DFT results

| crystal | symmetry | system | functional | remark | result |
|---|---|---|---|---|---|
| a-InGaZnO (In:Ga:Zn = 2:3:1) | - | In atom (bonded to 6 O; 3.97 Å from the defect) at an O vacancy holding two H (charge 0; as two H on metals; the missing O was bonded to 2 In and 1 Ga; nearest metals Ga at 1.8 Å, In at 2.1 Å, In at 2.5 Å, Ga at 3.0 Å and Zn at 3.0 Å) | HSE06 on r²SCAN geometries | such values missed their lab check, which had only other elements; a learned potential made the glass | ¹¹⁵In quadrupole coupling C_Q (eQV_zz/h) -120 MHz |
| bixbyite In2O3 | - | chromium-for-indium substitution, charge +2, spin 1/2, on the In site with 6 O at a mean 2.19 Å, about C2 symmetry, nucleus: In with 5 O at 2.14 to 2.17 Å, 3.47 Å from the atom with the most spin, mean of 2 alike | PBEsol on HSE06 geometries | the isotropic part lacks core polarization | isotropic part of the ¹¹⁵In hyperfine interaction 36.4 MHz; axial hyperfine parameter b for indium-115 (with A∥ = a + 2b) 0.97 MHz |
| (OH + H)/Si(100)-(2×1) (one pair per dimer, all OH on one side of the row) | - | Si atom (in a molecule with no bond to the surface; bonded to O and 3 C) of intact adsorbed SiMe3(OEt), θ = 0.85 nm⁻² | HSE06 ΔSCF on r²SCAN+rVV10 geometries | its lab check passed, but had no case like this; the surface is metastable, as it has a lower form | EB(Si 2p3/2) (adsorbate-free surface E_vac = 0, calibrated to one experimental line) 106.27 eV; ΔEB(Si 2p3/2) relative to the substrate line 2.59 eV |
| zinc-blende InP | - | complex formed by antisite phosphorus on the indium sublattice and antisite phosphorus on the indium sublattice, charge +1, spin 1/2, about C1 symmetry, nucleus: In with 4 P at 2.54 to 2.67 Å, 2.55 Å from the atom with the most spin | DD-PBE0 on HSE06 geometries | this charge is never the stable one; the isotropic part lacks core polarization | isotropic part of the ¹¹⁵In hyperfine interaction 200 MHz; axial hyperfine parameter b for indium-115 (with A∥ = a + 2b) 10.3 MHz |
| elementary step SiH2I2* → SiHI2* + H* on the F-precovered (10.1 per nm²) Si-terminated RhSi(011) surface of MnP type, axes b < a < c | - | slab cell with a surface area of 1.58 nm² | rev-vdW-DF2 | this method missed its lab check on clean surfaces' barriers; the surface itself rearranges; the layer rearranges into a lower form than its reference; the layer has a lower arrangement that the search missed; the barrier may be too high, as the path starts above the reactants' lowest state; counts from the reactant's rearranged layer; the top may be too high, as its layer is in a higher form than the reactant's; may include a further rebuilding of the surface | activation energy from the adsorbed reactant 2.24 eV |
| NH2/NH-terminated β-Si3N4(0001) (6.0 and 6.0 nm⁻², respectively) | - | reaction N-WF3(NH2)2* + NH3 → N-WF2(NH2)3* + HF (co-reactant's ligand exchange; following N-H* + WF6 → N-WF5* + HF and then N-WF5* + NH3 → N-WF4(NH2)* + HF and then N-WF4(NH2)* + NH3 → N-WF3(NH2)2* + HF; the grafted W is bonded to one N of the surface; one surface proton has also moved), A_cell = 1.50 nm² | transition-state theory on RPBE//r²SCAN+rVV10 | r2SCAN+rVV10 missed its lab check on barriers; a higher saddle may lie on the way; the products lie above the transition state; this method's largest rise lies between other states | log_10 r for barrier crossing from the gas phase (r in s⁻¹ per unoccupied site, p = 1 Torr, T = 100 °C) -6.4; log_10 r for barrier crossing from the gas phase (r in s⁻¹ per unoccupied site, p = 1 Torr, T = 200 °C) -4.5; log_10 r for barrier crossing from the gas phase (r in s⁻¹ per unoccupied site, p = 1 Torr, T = 300 °C) -3.1; log_10 r for barrier crossing from the gas phase (r in s⁻¹ per unoccupied site, p = 1 Torr, T = 400 °C) -2.2 |
| the aqueous cleavage of the Ge-H bond of GeH2(SiH3)-H (a cluster model of SiGe) by water (helped by NH3) | - | 3 further explicit waters, etchant at 1 mol/L, direct path with no adduct | PBE0-D3(BJ)/SMD//B3LYP-D4 | this method missed its lab check; the change with temperature is unreliable; ωB97M-V's barriers for Ge and SiGe are far above those from measured etch rates | log10 of the Eyring rate constant per bond (s⁻¹) at 80 °C and 1 M etchant -8.6 |
| wurtzite AlN | P63mc | Be on Al's site next to Ti on Al's site, charge +1, spin 1/2, about Cs symmetry, nucleus: Ti with 4 N at 1.91 Å, part of the defect, 5.0 Å from the atom with the most spin | HSE06 | transition-metal guests' couplings missed their lab check | ⁴⁷Ti principal hyperfine coupling constant (smallest in magnitude) -1.72 MHz; ⁴⁷Ti hyperfine matrix eigenvalue with the second-largest absolute value -1.76 MHz; ⁴⁷Ti hyperfine matrix eigenvalue with the largest absolute value -2.17 MHz; core-polarization contribution to the ⁴⁷Ti isotropic hyperfine coupling 0.17 MHz |
| clean NiSi(010) surface (indexed in Pnma with b as the shortest axis) | - | C atom (bonded to 3 H and N; one of 8 alike) of intact adsorbed Hf(NMe2)4, θ = 0.44 nm⁻² | r²SCAN ΔSCF on r²SCAN+rVV10 geometries | its lab check passed, but had no case like this; the thin slab distorts; the surface is metastable, as it has a lower form; partly dissociated, with a bond stretched by over 18%; a charge-transfer final state, so the main line may lie higher | binding energy of the C 1s photoemission line (zero at the Fermi level, calibrated using one measured line) 286.02 eV |
| B-Nb2O5 | - | potassium at an interstitial site | HSE06 | a lower state may be missing; a further charge may be stable; this method missed its lab check | upper limit of the stable charge-state range 1 e; lowest stable defect charge state 0.00 e |
| α-cristobalite SiO2(101) with 4.9 single silanols per nm² | - | band of the Zr-O stretch of O bonded to Hf and Zr (mixed with the Zr-N stretch of N bonded to two C and Zr; Hf-O stretch of OH bonded to Hf and Zr; one mode per cell) at the reacting site after the step Hf-O-H* + Zr(NMe2)4 → Hf-O-Zr(NMe2)3* + HNMe2 (earlier: HfCl4 binds at O-H and loses Cl as HCl, then H2O replaces the grafted group's Cl with OH, releasing HCl (three times)), 1.6 nm² cell | r²SCAN+rVV10 | not checked against measurements; the product may have lower forms; less sure, as it couples to atoms that were held | IR intensity per cell with the field normal to the surface 89 km/mol |
| one C atom on free-standing graphene with a 55-77 Stone-Wales defect | - | at the top of the permeation barrier | r²SCAN+rVV10 | bonds of the sheet break open; changing places with one of the sheet's atoms may be far easier | ω_max of the guest (harmonic, fixed sheet) 976 cm⁻¹; 2nd highest guest harmonic frequency in the rigid-sheet approximation 740 cm⁻¹; wavenumber of the guest's 3rd highest vibration in the harmonic approximation (sheet immobilized) 401 cm⁻¹ |
| amorphous InZnO_x (In/Zn = 5/1) | - | O atom (bonded to 4 In; 3.35 Å from the defect) at an O vacancy (charge +2; the missing O was bonded to 3 In; nearest metals In at 2.5 Å, In at 2.6 Å, In at 2.6 Å, In at 3.4 Å and In at 3.4 Å) | HSE06 on r²SCAN geometries | such values missed their lab check; a learned potential made the glass | ¹⁷O NMR quadrupolar coupling parameter C_Q -2.98 MHz |
| sinoite (Si2N2O) | - | cobalt-for-silicon substitution, charge -1, spin 2, about C1 symmetry, nucleus: Si with 1 O at 1.63 Å and 3 N at 1.68 to 1.74 Å, 3.06 Å from the atom with the most spin | DD-PBE0 on HSE06 geometries | - | ∫(ρ↑ − ρ↓) dV over the atom's Voronoi cell 0.012 electrons |
| Pt | Fm-3m | P_Pt at the ISF on the (111) plane | r²SCAN | this method missed its lab check; a lower structure may be missing | Δγ per 1% of sites (dilute random solution estimate) -19.5 mJ/m² |
| bond scission in SiH3N(CH3)2* yielding SiH2N(CH3)2* + H* on Si-terminated NbSi2(10-12) after adsorption of an additional 13.7 Si atoms nm⁻² | - | slab cell with a surface area of 1.53 nm² | rev-vdW-DF2 | this method missed its lab check on clean surfaces' barriers; the surface itself rearranges; the layer has a lower arrangement that the search missed; the barrier may be too high, as the path starts above the reactants' lowest state | activation energy from the adsorbed reactant 0.90 eV |